According to r2SCAN, a helium interstitial in Zr₃AlN in Cmcm has a binding energy of one added He atom of -2.63 eV, a volume that one added He atom takes up of 4.1 Å³ and a change of the cell's net moment with one He atom added of 0.00 μB.
According to r2SCAN, interstitial He in Zr3Mo2Si3 in P63/mcm has a binding energy of one added He atom of -2.41 eV, a volume that one added He atom takes up of 4.8 Å³ and a change of the cell's net moment with one He atom added of 0.00 μB.
According to PBEsol, a helium interstitial in Ti₂GaC MAX phase has a binding energy of one added He atom of -1.87 eV, a volume that one added He atom takes up of 4.4 Å³ and a change of the cell's net moment with one He atom added of 0.00 μB.
At the r2SCAN level, a helium interstitial in OsAl₃ in P6₃/mmc shows a binding energy of one added He atom of -1.69 eV, a volume that one added He atom takes up of 3.1 Å³ and a change of the cell's net moment with one He atom added of 0.00 μB.
According to r2SCAN, a helium interstitial in L12 Zr₃Al has a binding energy of one added He atom of -2.86 eV, a volume that one added He atom takes up of 9.0 Å³ and a change of the cell's net moment with one He atom added of 0.00 μB.
According to r2SCAN, a helium interstitial in γ-TiAl in P4/mmm has a binding energy of one added He atom of -3.55 eV, a volume that one added He atom takes up of 8.7 Å³ and a change of the cell's net moment with one He atom added of 0.73 μB.
According to PBEsol, interstitial He in Nb4VSn2Si in I4/mcm has a binding energy of one added He atom of -2.89 eV, a volume that one added He atom takes up of 6.5 Å³ and a change of the cell's net moment with one He atom added of 0.00 μB.
According to r2SCAN, a helium interstitial in Ti₆CP₂ in C2/m has a binding energy of one added He atom of -2.77 eV, a volume that one added He atom takes up of 5.2 Å³ and a change of the cell's net moment with one He atom added of 0.00 μB.
According to r2SCAN, a helium interstitial in Zr₃N₄ in C2/m has a binding energy of one added He atom of -0.64 eV, a volume that one added He atom takes up of 1.9 Å³ and a change of the cell's net moment with one He atom added of 0.00 μB.
At the r2SCAN level, a helium interstitial in Zr₅Ga₂Si in Cmcm shows a binding energy of one added He atom of -1.90 eV, a volume that one added He atom takes up of 5.1 Å³ and a change of the cell's net moment with one He atom added of 0.00 μB.
According to r2SCAN, interstitial He in Ti2GaN in P63/mmc has a binding energy of one added He atom of -2.68 eV, a volume that one added He atom takes up of 5.7 Å³ and a change of the cell's net moment with one He atom added of 0.00 μB.
According to r2SCAN, a helium interstitial in La₃Ni₄Si₄ in I4/mmm has a binding energy of one added He atom of -0.73 eV, a volume that one added He atom takes up of 17.6 Å³ and a change of the cell's net moment with one He atom added of 0.00 μB.
According to r2SCAN, a helium interstitial in CaMgSi₂O₆ in P1 has a binding energy of one added He atom of -0.63 eV, a volume that one added He atom takes up of 2.8 Å³ and a change of the cell's net moment with one He atom added of 0.00 μB.
At the r2SCAN level, a helium interstitial in Nb₄CuSn₂Si in I4/mcm shows a binding energy of one added He atom of -2.96 eV, a volume that one added He atom takes up of 8.5 Å³ and a change of the cell's net moment with one He atom added of 0.00 μB.
At the r2SCAN level, interstitial He in Nb5Si3 in P63/mcm shows a binding energy of one added He atom of -2.06 eV, a volume that one added He atom takes up of 3.8 Å³ and a change of the cell's net moment with one He atom added of 0.00 μB.
At the r2SCAN level, interstitial He in V3W3Si2 in R32 shows a binding energy of one added He atom of -4.27 eV, a volume that one added He atom takes up of 5.4 Å³ and a change of the cell's net moment with one He atom added of 0.00 μB.
At the r2SCAN level, a helium interstitial in low clinoenstatite MgSiO₃ shows a binding energy of one added He atom of -1.04 eV, a volume that one added He atom takes up of 5.2 Å³ and a change of the cell's net moment with one He atom added of 0.00 μB.
According to LDA, a helium interstitial in Ti₂Nb₃Ge₃ in P3 has a binding energy of one added He atom of -1.25 eV, a volume that one added He atom takes up of 3.1 Å³ and a change of the cell's net moment with one He atom added of 0.00 μB.
At the r2SCAN level, interstitial He in Ti2W4Al2C5 in P-6m2 shows a binding energy of one added He atom of -2.71 eV, a volume that one added He atom takes up of 4.0 Å³ and a change of the cell's net moment with one He atom added of 0.00 μB.
According to r2SCAN, a helium interstitial in D022 NbAl₃ has a binding energy of one added He atom of -3.84 eV, a volume that one added He atom takes up of 8.1 Å³ and a change of the cell's net moment with one He atom added of 0.00 μB.
At the r2SCAN level, a helium interstitial in CrB-type ZrSi shows a binding energy of one added He atom of -3.60 eV, a volume that one added He atom takes up of 6.8 Å³ and a change of the cell's net moment with one He atom added of 0.00 μB.
According to r2SCAN, a helium interstitial in ZrCuSi₂ in P4/nmm has a binding energy of one added He atom of -2.98 eV, a volume that one added He atom takes up of 7.9 Å³ and a change of the cell's net moment with one He atom added of 0.00 μB.